Simulation summary

Within r2SCAN+rVV10, an unsupported 6-cation-layer Hf0.5Zr0.5O2 (001) slab cleaved from the monoclinic P21/c phase (Hf and Zr on alternate atomic planes, top and bottom surfaces each with 1 × (2 F in place of one O) per 27 Å² cell) (remark: not checked against measurements) is found to have a CN_eff (cation layer 1 from the higher-E_vac side) of 6.0, a CN_eff (cation layer 2 from the higher-E_vac side) of 6.7, a CN_eff (cation layer 3 from the higher-E_vac side) of 6.7, a CN_eff (cation layer 4 from the higher-E_vac side) of 6.7, a CN_eff (cation layer 5 from the higher-E_vac side) of 6.7 and a CN_eff (cation layer 6 from the higher-E_vac side) of 5.9.